{"formula": "Ru", "sg": "P63/mmc", "case": "Mo-O pair (Mo on Ru's site and interstitial O), 96-site supercell", "xc": "RPBE on rescaled r2SCAN geometries", "remark": "not checked against measurements", "maximum binding energy among the configurations examined (attraction positive) [eV]": 0.467}
{"formula": "V_O with 2 N substituting for 2 adjacent O, near the amorphous HfO2/amorphous In2O3 interface", "case": "2.4 Å into the amorphous In2O3 from interface 1", "xc": "TASK", "remark": "one site in one model; shallow levels aren't counted; the defect moves or rebonds away from this site; includes a wider rearrangement of the stack; a more oxidized form may be more stable", "stable charge state at the a-In2O3 VBM [e]": 6}
{"formula": "interstitial oxygen near the interfaces of a ZrO2/SiO2 bilayer dielectric on Si(001)", "case": "0.9 Å into the amorphous SiO2 from interface 1, the upper (001) face of Si against SiO2, bonded to 2 Si at charge +1, bonded to 2 Si at charge -2", "xc": "HSE", "remark": "one site in one model; shallow levels aren't counted; the defect moves or rebonds away from this site; its depth differs with its charge", "stable defect charge state q from VBM to CBM of Si [e]": -2}
{"formula": "3C-SiC", "sg": "F-43m", "case": "Cr on Si's site, 3C polytype, charge +1, spin 1/2, about D2d symmetry, nucleus: C with 1 Cr at 1.90 Å and 3 Si at 1.90 to 1.92 Å, 1.9 Å from the atom with the most spin, mean of 4 alike", "xc": "HSE", "smallest-magnitude principal value of the ¹³C hyperfine tensor [MHz]": -24.4, "middle principal component of the carbon-13 HFC tensor (ordered by magnitude) [MHz]": -31.0, "A(¹³C) principal value (largest in magnitude) [MHz]": -34.6, "core-polarization contribution to the ¹³C isotropic hyperfine coupling constant [MHz]": 8.52}
{"formula": "elementary step HCl* + O* → OH* + Cl* on Ti5Si3(0001) with mixed Si/Ti termination", "xc": "harmonic transition-state theory on rev-vdW-DF2", "remark": "this method missed its lab check on barriers; the program warned about an electronic state; an adsorbed atom has sunk below the surface", "log10 of the forward rate constant in s⁻¹ at 200 °C, per site at unit coverages": 9.1, "log10 of the forward rate constant in s⁻¹ at 300 °C, per site at unit coverages": 9.6, "log10 of the forward rate constant in s⁻¹ at 400 °C, per site at unit coverages": 10.0}
{"formula": "silicon (100) surface in the 2×1 reconstruction with one hydrogen atom at each end of every dimer", "case": "etch step (*Si)2(*SiH)SiI + HI(g) → (*Si)(*SiH)SiI2 + *SiH (HI breaking the Si-Si back bond), 1.18 nm² cell", "xc": "HSE06-D3(BJ)//r2SCAN+rVV10", "remark": "not checked against measurements", "adsorption energy of the pre-reaction complex (negative if exothermic) [eV]": -0.28, "product energy relative to the separated reactants [eV]": 0.95, "reaction energy from separated reactants to product at the most favorable site found [eV]": 0.00}
{"formula": "InSb:Sn (F-43m, N_Sn = 9.0×10²⁰ cm⁻³, 6.25% of In sites)", "case": "periodic array of neutral dopants, at the undoped r2SCAN+rVV10 lattice, no spin-orbit coupling", "xc": "r²SCAN", "remark": "not checked against measurements; the sampled k-points may miss some valleys", "EF − EC [eV]": 1.026}
{"formula": "interface-adjacent O vacancy in the SiO2/4H-SiC(11-20) heterostructure", "case": "1.2 Å into the amorphous SiO2 from interface 1, total charge 0, reaction: Si-Si + H2 → Si-H + H-Si", "xc": "RPBE + transition-state theory with a kT/h prefactor", "remark": "one path at one site in one model; not checked against measurements", "log10 of the forward rate constant (s⁻¹) from the ZPE-corrected barrier at 125 °C": -6.8, "log10 of the forward rate constant (s⁻¹) from the ZPE-corrected barrier at 400 °C": 1.5, "log10(k_reverse [s⁻¹]) at 125 °C, incl. ZPE": -12.2, "log10(k_reverse [s⁻¹]) at 400 °C, incl. ZPE": -1.7}
{"formula": "SiO2(101) (α-cristobalite, 4.9 single silanols/nm²)", "case": "band of the bend of OH bonded to Hf and Si (mixed with the torsion of OH bonded to B; the lower in wavenumber of 2 such; one mode per cell) at the reacting site after the step B-O-H* + Hf(NMe2)4 → B-O-Hf(NMe2)3* + HNMe2 (earlier: BCl3 binds at O-H and loses Cl as HCl, then H2O replaces the grafted group's Cl with OH, releasing HCl (twice)), 1.6 nm² cell", "xc": "rev-vdW-DF2", "remark": "such values missed their lab check in r2SCAN+rVV10; the product may have lower forms; less sure, as it couples to atoms that were held", "ω_harm [1/cm]": 507}
{"formula": "HfZrO4", "sg": "Pc", "case": "C on O's site next to interstitial H, on the O site with 1 Hf + 2 Zr neighbours at a mean 2.11 Å, net spin 0 μB at charge +1 and 1 μB at charge 0", "xc": "r²SCAN", "remark": "a lower electronic state was found; one charge is never the lowest (negative U); the host also self-traps holes; such energies were too low in their lab check", "vertical emission energy for radiative capture of a hole by the defect in charge state 0 [eV]": 0.13}
{"formula": "initially bare Al(111), then modified (added Br: 1.2 per nm²)", "case": "recoil ejection of AlBr from the surface, kick along the outward normal to the group AlBr as a whole, which has 6 Al-Al bonds to the surface and whose Al lies 2.37 Å below the highest atom, 0.83 nm² cell at 0 K", "xc": "RPBE on r2SCAN geometries", "remark": "the same calculation in r2SCAN missed its lab check on differences between elements' cohesive energies", "unrelaxed removal energy of neutral AlBr (all atoms fixed) [eV]": 1.88}
{"formula": "missing nitrogen atom with 2 added hydrogen atoms near the interface of Si3N4 with the polar faces of GaN", "case": "1.4 Å into the amorphous Si3N4 from interface 2, the N face, (000-1), of GaN against Si3N4", "xc": "HSE", "remark": "one site in one model; not checked against measurements", "binding energy (positive if bound) relative to 2 separate atoms of interstitial H 1.8 Å into the amorphous Si3N4 (Fermi level at the CBM of GaN) [eV]": -0.06}
{"formula": "O_i near the m-ZrO2(001)/a-SiO2 interface", "case": "3.6 Å into the monoclinic ZrO2 from interface 1, bonded to 1 O + 3 Zr at charge +2, bonded to 3 Zr at charge -2", "xc": "r²SCAN", "remark": "one site in one model; the defect moves or rebonds away from this site; its depth differs with its charge; the same calculation in HSE06 missed its lab check", "effective electron correlation energy, U_eff, of the defect in charge state +1 [eV]": -0.51, "effective electron correlation energy, U_eff, of the defect in charge state 0 [eV]": 1.33}
{"formula": "O_i at the asymmetric Σ27 GB of fcc Ir, (1 -4 1)/(-11 -4 5), θ = 35.4°", "case": "site ranked 64 of 123 from the most stable by a learned potential, 1.06 solute atoms per nm²", "xc": "RPBE", "remark": "not checked against measurements", "solute segregation energy with respect to the most stable solute site in bulk Ir (negative for attraction) [eV]": -0.36}
{"formula": "non-crystalline In–Ga–Zn oxide with [In]:[Ga]:[Zn] = 2:1:3", "case": "O atom (neighbours Ga at 1.84 Å (which has 4 O), Zn at 1.90 Å (4 O), Ga at 1.97 Å (5 O)), defect-free, quenched sample 5, 1 eV broadening, energy scale calibrated to ZnO's measured peak", "xc": "r2SCAN with a full core hole", "remark": "not checked against measurements; a learned potential made the glass", "absolute height of the 1st of 4 peaks in the oxygen K-edge absorption spectrum [Mb]": 0.96, "σ_abs at O K-edge peak 2 of 4 [Mb]": 0.97, "σ_peak (O K-edge XAS, peak 3 of 4) [Mb]": 0.67, "cross section at the 4th of 4 maxima in the O K-edge XANES [Mb]": 0.48}
{"formula": "Ta4N3 (tantalum nitride)", "sg": "I4/mmm", "case": "Ir interstitial migration, vacancy-ordered rock-salt structure", "xc": "r²SCAN", "remark": "not checked against measurements; the ideal crystal is unstable in this method", "barrier to migration parallel to the (001) plane [eV]": 3.09, "upper bound on the barrier to 3D long-range migration, Em [eV]": 4.75, "solution energy at the highest saddle point, relative to bulk Ir [eV]": 8.37}
{"formula": "non-crystalline In–Ga–Zn oxide with [In]:[Ga]:[Zn] = 3:1:1", "case": "Zn atom (neighbours O at 2.04, 2.05, 2.05 and 2.27 Å; H at 1.92 Å; nearest metal In at 3.13 Å; 1.92 Å from the defect) at interstitial H (charge -1; as H on metal; nearest metals Zn at 1.9 Å, In at 1.9 Å, In at 2.1 Å, In at 3.1 Å and In at 3.2 Å)", "xc": "HSE06 ΔSCF on r2SCAN geometries", "remark": "not checked against measurements; a learned potential made the glass; usually not the lowest form at this charge; includes a lasting rearrangement of the glass; without the cell's charged background, about 0.2 eV higher per unit of positive charge", "ΔBE(Zn 2p) relative to the Zn mean in the defect-free film [eV]": 0.27}
{"formula": "(001)-oriented monoclinic HfO2 on amorphous SiO2", "case": "Hf atom (bonded to 5 O at 1.94 to 2.21 Å; 2.7 Å from the defect's centre; 1.3 Å into the monoclinic HfO2 from the interface) at interstitial H (charge +1; 0.5 Å into the amorphous SiO2 from the interface) in a stack", "xc": "r2SCAN ΔSCF on HSE06 geometries", "remark": "atoms' shifts narrowly missed their lab check; one small model of the interface; the frozen core made Hf's shifts 21% too large in test molecules", "ΔBE of Hf 4f (reference: mean line inside monoclinic HfO2, defect absent) [eV]": 1.01}
{"formula": "aqueous cleavage of the Si-Br bond of Si(SiH3)3-Br (a cluster model of silicon after a halogen's etch) by water (helped by F⁻)", "case": "3 further explicit waters, etchant at 1 mol/L, associative path", "xc": "LC-ωPBE-D3(BJ)/SMD//B3LYP-D4", "remark": "this method missed its lab check; the change with temperature is unreliable; rough, as its top isn't a saddle", "log₁₀(k_TST/s⁻¹) per bond (80 °C, [etchant] = 1 M)": 7.7}
{"formula": "non-crystalline In–Ga–Zn oxide with [In]:[Ga]:[Zn] = 2:1:2", "case": "O atom (bonded to 1 In, 1 Ga and 2 Zn; 3.60 Å from the defect) at an O vacancy holding one H (charge -1; as H on metal; the missing O was bonded to 2 In and 1 Ga; nearest metals Ga at 1.6 Å, In at 1.6 Å, In at 2.8 Å, Ga at 3.2 Å and Zn at 3.5 Å)", "xc": "r²SCAN", "remark": "such values missed their lab check; a learned potential made the glass; it may ionize in a larger cell; metals trap two of the electrons, and in HSE06 such forms are almost never as stable as charge +1; the sign means little, as η is near 1", "C_Q (e²qQ/h) of ¹⁷O [MHz]": 1.81, "EFG asymmetry parameter η": 0.96}
{"formula": "zinc-blende CdTe", "case": "Cu interstitial migration, path: the lowest for long-range travel, charge +1", "xc": "r²SCAN", "remark": "a rival form or path lies close; not checked against measurements", "pressure derivative of the migration barrier, dE_m/dP [Å^3]": -2.5, "biaxial strain sensitivity of the activation energy for migration, (001) plane, tension positive, signed minimum over orientations [meV/%]": 1, "highest slope of migration energy vs. tensile biaxial strain in the (001) plane among hop orientations [meV/%]": 6, "minimum strain derivative of the migration barrier over orientations, uniaxial stress along [110] (tensile strain positive) [meV/%]": -11, "maximum strain derivative of the migration barrier over orientations, uniaxial stress along [110] (tensile strain positive) [meV/%]": 12}
{"formula": "ZrO2 (monoclinic, P21/c) with anion-site fractions of 1.56% N and 1.56% H", "case": "stress-free, Zr32O62NH cell", "xc": "HSE", "remark": "not checked against measurements", "ε∞ (mean)": 4.57}
{"formula": "hydrogenated amorphous silicon carbide (SiC:H) with 42% H (modelled as Si40C44H60)", "case": "reaction Si-CH3 + CH3OH → Si-OCH3 + CH4 of one molecule with one Si-CH3 bond, at one 1.89 Å bond picked as typical, with the attacked Si bonded to 4 C, and the leaving C to 3 H and 1 Si at angles of 111°, 111° and 112° to the bond", "xc": "r2SCAN+rVV10", "remark": "barely checked against measurements; the glass is a bond-switching model; probably about 0.2 eV too low, to judge by coupled cluster on molecules", "E(TS) − E(free molecule) − E(empty glass) [eV]": 2.63, "barrier height from the molecule's lowest-energy configuration adjacent to the bond [eV]": 2.17}
{"formula": "ferroelectric orthorhombic HfO2", "case": "Si-Sr pair (Si_Hf–Sr_Hf), in its lowest form at each charge", "xc": "DD-r2SCAN", "remark": "not checked against measurements", "lowest principal value of the defect elastic dipole, q = -2, Fermi energy at the valence-band maximum (expansion positive) [eV]": -0.4, "middle eigenvalue of the elastic dipole tensor, charge state -2, EF at the valence band maximum (positive for lattice expansion) [eV]": 20.1, "highest principal component of the elastic dipole tensor, P_max (charge state -2, Fermi level at the valence band maximum, positive for expansion of the host) [eV]": 27.2}